AM05 run on intermetallic IrCu₃ [Cmmm], pressurized to 12 GPa finished: electronic DOS in a window of about ±0.2 eV centered on the Fermi energy = 0.532 states/eV per atom, average v_F = 5.188 10⁵ m/s
r²SCAN run on palladium germanide Pd₂Ge [P6₃/mmc] finished: electronic DOS in a window of about ±0.2 eV centered on the Fermi energy = 0.484 states/eV per atom